NiRhAs (space group Pnma)
functional: r2SCAN
electrons per atom (filled shells, As 4p): 3.6
band centre from the Fermi level (filled shells, As 4p): -5.62 eV

6H-perovskite Ba3BiRu2O9
functional: r2SCAN
electrons per atom (filled shells, Ru 4d): 5.7
band centre from the valence band top (filled shells, Ru 4d): -4.22 eV
electrons per atom (filled shells, O 2p): 5.0
band centre from the valence band top (filled shells, O 2p): -3.35 eV

Co3Ni2Rh2 (space group C2/m)
functional: r2SCAN
electrons per atom (filled shells, Co 3d): 7.7
band centre from the Fermi level (filled shells, Co 3d): -2.96 eV
electrons per atom (filled shells, Ni 3d): 8.8
band centre from the Fermi level (filled shells, Ni 3d): -2.34 eV
electrons per atom (filled shells, Rh 4d): 8.3
band centre from the Fermi level (filled shells, Rh 4d): -3.10 eV

Sr2Ni2As2N (space group C2/m)
functional: r2SCAN
electrons per atom (filled shells, Ni 3d): 8.7
band centre from the Fermi level (filled shells, Ni 3d): -2.49 eV
electrons per atom (filled shells, As 4s): 1.7
band centre from the Fermi level (filled shells, As 4s): -11.33 eV
electrons per atom (filled shells, As 4p): 4.2
band centre from the Fermi level (filled shells, As 4p): -3.30 eV

Rb2Mn(SO4)F3 (space group P21/c)
functional: r2SCAN+U
electrons per atom (filled shells, O 2p): 4.9
band centre from the valence band top (filled shells, O 2p): -3.27 eV
electrons per atom (filled shells, F 2p): 5.7
band centre from the valence band top (filled shells, F 2p): -3.72 eV

Y3RhPt2InGe2 (space group Amm2)
functional: r2SCAN
electrons per atom (filled shells, Ge 4p): 2.9
band centre from the Fermi level (filled shells, Ge 4p): -3.03 eV

TiIrSe4 (space group C2/m)
functional: r2SCAN+rVV10
electrons per atom (filled shells, Ti 3d): 2.7
band centre from the Fermi level (filled shells, Ti 3d): -2.88 eV
electrons per atom (filled shells, Ir 5d): 7.6
band centre from the Fermi level (filled shells, Ir 5d): -3.12 eV
electrons per atom (filled shells, Se 4p): 4.3
band centre from the Fermi level (filled shells, Se 4p): -3.30 eV

Th4P3S (space group R-3m)
functional: r2SCAN
electrons per atom (filled shells, S 3p): 4.3
band centre from the Fermi level (filled shells, S 3p): -5.23 eV

Rb2TlMo3F12 (space group C2/m)
functional: r2SCAN+U
electrons per atom (filled shells, Mo 4d): 3.8
band centre from the valence band top (filled shells, Mo 4d): -2.80 eV
electrons per atom (filled shells, F 2p): 5.6
band centre from the valence band top (filled shells, F 2p): -4.57 eV

YBiTe3 (space group P21/m)
functional: r2SCAN+rVV10
electrons per atom (filled shells, Y 4d): 1.8
electrons per atom (filled shells, Bi 6s): 2.0
band centre from the valence band top (filled shells, Bi 6s): -10.57 eV
electrons per atom (filled shells, Bi 6p): 2.5
electrons per atom (filled shells, Te 5s): 1.8
band centre from the valence band top (filled shells, Te 5s): -10.30 eV

gahnite (ZnAl2O4)
functional: r2SCAN
electrons per atom (filled shells, Zn 3d): 9.9
band centre from the valence band top (filled shells, Zn 3d): -3.77 eV
electrons per atom (filled shells, Al 3p): 0.7
band centre from the valence band top (filled shells, Al 3p): -3.76 eV
electrons per atom (filled shells, O 2p): 5.2
band centre from the valence band top (filled shells, O 2p): -2.78 eV

U3Pd20Si6 (space group Fm-3m)
functional: r2SCAN
electrons per atom (filled shells, U 6d): 2.4
band centre from the Fermi level (filled shells, U 6d): -3.35 eV
electrons per atom (filled shells, U 5f): 2.9
band centre from the Fermi level (filled shells, U 5f): -0.73 eV
electrons per atom (filled shells, Pd 4d): 9.3
band centre from the Fermi level (filled shells, Pd 4d): -3.51 eV

SrNi3Ti4O12 (space group Im-3)
functional: r2SCAN+U
electrons per atom (filled shells, Ni 3d): 8.2
band centre from the valence band top (filled shells, Ni 3d): -3.31 eV
electrons per atom (filled shells, Ti 3d): 1.9
band centre from the valence band top (filled shells, Ti 3d): -3.80 eV
electrons per atom (filled shells, O 2p): 5.0
band centre from the valence band top (filled shells, O 2p): -3.02 eV

SnSbO4 (space group I41md)
functional: r2SCAN
electrons per atom (filled shells, Sn 5s): 0.7
band centre from the Fermi level (filled shells, Sn 5s): -9.43 eV
electrons per atom (filled shells, Sn 5p): 0.9
band centre from the Fermi level (filled shells, Sn 5p): -7.01 eV
electrons per atom (filled shells, Sb 5s): 1.2
band centre from the Fermi level (filled shells, Sb 5s): -8.72 eV

Sc2Rh5Si3 (space group Cmc21)
functional: r2SCAN
electrons per atom (filled shells, Sc 3d): 1.8
band centre from the Fermi level (filled shells, Sc 3d): -2.55 eV
electrons per atom (filled shells, Rh 4d): 8.4
band centre from the Fermi level (filled shells, Rh 4d): -3.09 eV
electrons per atom (filled shells, Si 3p): 2.8
band centre from the Fermi level (filled shells, Si 3p): -4.16 eV

Ra2ScUO6 (space group Fm-3m)
functional: r2SCAN+U
electrons per atom (filled shells, Sc 3d): 1.2
band centre from the valence band top (filled shells, Sc 3d): -3.29 eV
electrons per atom (filled shells, U 6d): 1.8
band centre from the valence band top (filled shells, U 6d): -3.80 eV
electrons per atom (filled shells, U 5f): 2.6
band centre from the valence band top (filled shells, U 5f): -1.59 eV

Sc3GaO (space group Pm-3m)
functional: r2SCAN
electrons per atom (filled shells, O 2p): 4.9
band centre from the Fermi level (filled shells, O 2p): -7.37 eV

δ-Ni5Ga3
functional: r2SCAN
electrons per atom (filled shells, Ni 3d): 8.9
band centre from the Fermi level (filled shells, Ni 3d): -2.13 eV
electrons per atom (filled shells, Ga 4s): 1.2
band centre from the Fermi level (filled shells, Ga 4s): -7.68 eV
electrons per atom (filled shells, Ga 4p): 2.5
band centre from the Fermi level (filled shells, Ga 4p): -4.62 eV

Na3SbO4 (space group P2/c)
functional: r2SCAN
electrons per atom (filled shells, Sb 5s): 0.8
band centre from the valence band top (filled shells, Sb 5s): -7.34 eV
electrons per atom (filled shells, Sb 5p): 1.1
band centre from the valence band top (filled shells, Sb 5p): -3.90 eV
electrons per atom (filled shells, O 2p): 5.2
band centre from the valence band top (filled shells, O 2p): -1.59 eV

Hf12Al3Sn (space group P4/mmm)
functional: r2SCAN
electrons per atom (filled shells, Hf 5d): 3.1
band centre from the Fermi level (filled shells, Hf 5d): -1.73 eV
electrons per atom (filled shells, Al 3p): 2.4
band centre from the Fermi level (filled shells, Al 3p): -2.64 eV
electrons per atom (filled shells, Sn 5s): 1.2
band centre from the Fermi level (filled shells, Sn 5s): -8.45 eV

NbNi2Zn (space group P4/mmm)
functional: r2SCAN
electrons per atom (filled shells, Nb 4d): 4.4
band centre from the Fermi level (filled shells, Nb 4d): -2.52 eV
electrons per atom (filled shells, Ni 3d): 8.9
band centre from the Fermi level (filled shells, Ni 3d): -2.05 eV
electrons per atom (filled shells, Zn 3d): 10
band centre from the Fermi level (filled shells, Zn 3d): -7.41 eV

La2Rh3AgAs4 (space group P-4m2)
functional: r2SCAN
electrons per atom (filled shells, Ag 4d): 9.7
band centre from the Fermi level (filled shells, Ag 4d): -5.42 eV
electrons per atom (filled shells, As 4s): 1.6
band centre from the Fermi level (filled shells, As 4s): -11.72 eV
electrons per atom (filled shells, As 4p): 3.5
band centre from the Fermi level (filled shells, As 4p): -3.95 eV

SrLa3Y2Te6 (space group C2/m)
functional: r2SCAN+rVV10
electrons per atom (filled shells, Te 5p): 4.6
band centre from the Fermi level (filled shells, Te 5p): -4.16 eV

K8ThMo6O24 (space group P-1)
functional: r2SCAN
electrons per atom (filled shells, Mo 4d): 3.4
band centre from the valence band top (filled shells, Mo 4d): -3.23 eV
electrons per atom (filled shells, O 2p): 4.8
band centre from the valence band top (filled shells, O 2p): -1.53 eV